Computed values

compound; symmetry; system; method; remark; result
GaAl2Sb3; Cc; -; r²SCAN and r²SCAN+rVV10; -; highest polar longitudinal frequency 329 cm-1
Na2CrO4; Cmcm; electrons; r²SCAN+SOC; -; "Seebeck coefficient at 300 K (doping 1e+18 per cm³) -732 μV/K; Seebeck coefficient at 300 K (doping 1e+19 per cm³) -534 μV/K; Seebeck coefficient at 300 K (doping 1e+20 per cm³) -337 μV/K; Seebeck coefficient at 300 K (doping 1e+21 per cm³) -153 μV/K"
Ru3Al2Si3; P-1; electron transport; HSE06+SOC; -; "Seebeck coefficient at 300 K (doping 1e+18 per cm³) -535 μV/K; Seebeck coefficient at 300 K (doping 1e+19 per cm³) -340 μV/K; Seebeck coefficient at 300 K (doping 1e+20 per cm³) -173 μV/K; Seebeck coefficient at 300 K (doping 1e+21 per cm³) -94 μV/K"
IrSi3P3; P21; holes in the valence band; HSE06+SOC; -; "highest power factor over relaxation time (300 K) 13 ×10¹⁰ W/(m K² s); highest power factor over relaxation time (600 K) 24 ×10¹⁰ W/(m K² s); highest power factor over relaxation time (900 K) 28 ×10¹⁰ W/(m K² s)"
SiAsTe3; R-3; for T = 300 K; r²SCAN+rVV10; -; "lattice thermal conductivity 1.7 W/(m K); isotopically pure lattice thermal conductivity 1.7 W/(m K); lattice thermal conductivity in 100 nm grains 1.2 W/(m K); lattice thermal diffusivity 1.3 mm²/s; isochoric heat capacity 1.31 MJ/(m³ K); heat capacity weighted anharmonic linewidth percent of frequency 4.4"
orthorhombic RuTe2; -; -; HSE06+SOC; -; "undoped carriers of each sign (600 K) 4.7e+15 per cm³; undoped carriers of each sign (900 K) 2.6e+17 per cm³"
Ba3Cd2Sb4; C2/m; holes in the valence band; HSE06+SOC; -; "Seebeck coefficient at 900 K (doping 1e+18 per cm³) -14 μV/K; Seebeck coefficient at 900 K (doping 1e+19 per cm³) -12 μV/K; Seebeck coefficient at 900 K (doping 1e+20 per cm³) 17 μV/K; Seebeck coefficient at 900 K (doping 1e+21 per cm³) 46 μV/K"
Cs2HgI4; P21/m; -; r²SCAN and r²SCAN+rVV10; -; "electronic permittivity 3.58; refractive index 1.89; birefringence 0.074; reflectance below the gap 0.095; electronic polarisability 36.5 Å³ per formula unit; highest polar longitudinal frequency 143 cm-1"
BaPtH4; Immm; -; r2SCAN; -; "mean phonon frequency (Ba) 81 cm-1; mean phonon frequency (Pt) 88 cm-1; mean phonon frequency (H) 1126 cm-1"
Cs2Te5; Cmcm; -; r²SCAN+SOC; The undoped crystal's own electrons and holes change the coefficient by 10 μV/K or more up to 10¹⁸ per cm³ at 600 K and up to 10¹⁹ at 900 K, and the second set's often at heavier doping and lower temperature too. Those values, of which some even have their sign reversed, hang on the gap, and on giving electrons and holes the same relaxation time. r2SCAN usually makes a gap too narrow. HSE06 gives these bands a gap of 0.83 eV; "undoped Seebeck coefficient with scattering by density of states (300 K) 123 μV/K; undoped Seebeck coefficient with scattering by density of states (600 K) 13 μV/K; undoped Seebeck coefficient with scattering by density of states (900 K) -55 μV/K"
Y2VO5; C2/c; O 1s XPS peak; HSE06; -; binding energy from the valence band top 528.46 eV
Ba2Sr2Fe4O11; Cmmm; for T = 300 K; r²SCAN+U; -; "median free path (heat carriers) 24 nm; median speed (heat carriers) 3.4 km/s; median lifetime (heat carriers) 6.1 ps"
hexagonal YGaO3; P63cm; -; r2SCAN; -; "mean on site force constant (Y) 266 N/m; mean on site force constant (Ga) 271 N/m; mean on site force constant (O) 197 N/m"
AgBiOS; P4/nmm; -; r2SCAN; has imaginary modes; "electronic permittivity 9.61; refractive index 3.10; birefringence 0.156; reflectance below the gap 0.262; electronic polarisability 12.6 Å³ per formula unit; highest polar longitudinal frequency 504 cm-1"
MgGaAlTe2Se2; P1; -; r²SCAN+rVV10 and r²SCAN; -; "largest shear thickness coupling k2 1.3 %; largest clamped film e31f 0.16 C/m²; largest harvesting figure 0.3 GPa"
ThO2; Fm-3m; for T = 600 K; r2SCAN; -; "cubic forces at classical thermal displacements percent of harmonic 17; four phonon percent of heat carrying phonons scattering 7; tunnelling percent of conductivity 6"